Simulation summary

GaN (gallium mononitride), native nitrogen interstitial neighboring substitutional phosphorus on the nitrogen site ($\mathrm{N_{i}}$–$\mathrm{P_{N}}$), charge 0, spin 1/2, about Cs symmetry, nucleus: Ga with 3 N at 1.92 to 1.97 Å and 1 P at 2.18 Å, 2.18 Å from the atom with the most spin by r²SCAN on HSE06 geometries (remark: the isotropic part lacks core polarization; in a test radical the isotropic part was over 25% off the all-electron value) → gallium-69 contact hyperfine constant -59.8 MHz, anisotropic part (A∥ − a$_{iso}$)/2 of the ⁶⁹Ga hyperfine interaction -5.27 MHz